Compound & Method & Remark & n(633 nm) \\
\hline
a-Si:H (42 at.% H, ρ = 2.069 g/cm³) & r2SCAN with HSE06's shift & a learned potential made the glass; this method failed a lab check: refractive index & 3.398 \\
a-In-Ga-Si-O (cation ratio In:Ga:Si = 57:38:5) & r2SCAN with HSE06's shift & a learned potential made the glass & 2.009 \\
a-Zn-Ga-O (cation ratio Zn:Ga = 51:49) & r2SCAN with HSE06's shift & a learned potential made the glass & 1.944 \\
a-IGZO (Zn:Ga:In = 80:14:6) & r2SCAN with HSE06's shift & a learned potential made the glass & 2.067 \\
a-Zn-In-Sn-Ga-O (cation ratio Zn:In:Sn:Ga = 69:13:11:7) & r2SCAN with HSE06's shift & a learned potential made the glass & 2.087 \\
a-(In$_{0.51}$Ga$_{0.32}$Al$_{0.17}$)$_{2}$O$_{3}$ & r2SCAN with HSE06's shift & a learned potential made the glass & 1.982 \\
amorphous In69Sn21Ge10 oxide & r2SCAN with HSE06's shift & a learned potential made the glass & 2.074 \\
a-ITZO (Zn:Sn:In = 63:22:15) & r2SCAN with HSE06's shift & a learned potential made the glass & 2.081 \\
amorphous Ga52Zn19Si17In12 oxide & r2SCAN with HSE06's shift & a learned potential made the glass & 1.855 \\
amorphous Zn57Sn25Si18 oxide & r2SCAN with HSE06's shift & a learned potential made the glass & 1.915 \\
a-Sn-Ga-O (cation ratio Sn:Ga = 66:34) & r2SCAN with HSE06's shift & a learned potential made the glass & 2.022 \\
amorphous Sn57In20Ga14Al9 oxide & r2SCAN with HSE06's shift & a learned potential made the glass & 2.042 \\
amorphous Sn63Zn37 oxide & r2SCAN with HSE06's shift & a learned potential made the glass & 2.071 \\
a-IGTO (Sn:In:Ga = 42:31:27) & r2SCAN with HSE06's shift & a learned potential made the glass & 2.054 \\
amorphous Si83N10H7 at 2.191 g/cm³ & r2SCAN with HSE06's shift & a learned potential made the glass; this method failed a lab check: refractive index & 3.868 \\
a-Zn-Sn-Al-Si-O (cation ratio Zn:Sn:Al:Si = 65:15:13:7) & r2SCAN with HSE06's shift & a learned potential made the glass & 1.929 \\
a-In-Si-O (cation ratio In:Si = 73:27) & r2SCAN with HSE06's shift & a learned potential made the glass & 1.941 \\
amorphous In95Sn5 oxide & r2SCAN with HSE06's shift & a learned potential made the glass & 2.162 \\
amorphous Zn75In17Sn8 oxide & r2SCAN with HSE06's shift & a learned potential made the glass & 2.124 \\
amorphous Al50Zn39B11 oxide & r2SCAN with HSE06's shift & a learned potential made the glass & 1.735 \\
a-Si$_{0.57}$C$_{0.43}$:H (14 at.% H, ρ = 2.248 g/cm³) & r2SCAN with HSE06's shift & a learned potential made the glass; this method failed a lab check: refractive index & 2.672 \\
amorphous Sn52Si27In21 oxide & r2SCAN with HSE06's shift & a learned potential made the glass & 1.907 \\
amorphous In63Sn27Zn10 oxide & r2SCAN with HSE06's shift & a learned potential made the glass & 2.122 \\
a-Zn-W-In-O (cation ratio Zn:W:In = 75:13:12) & r2SCAN with HSE06's shift & a learned potential made the glass & 2.070 \\